DFT results

cubic VNbRbCsN4 [No. 216]
functional: DFT-LDA
remark: doubtful: the cell and its end members may not have kept one structure
mixing enthalpy with respect to F-43m CsRbV2N4 and F-43m CsRbNb2N4: 6.437 meV per atom